DFT results

When MgSc4ZrN6 (C2/m) is calculated with hybrid DFT (HSE06), the computed least direct gap is 2.30 eV and the computed band gap with spin-orbit coupling is 1.21 eV.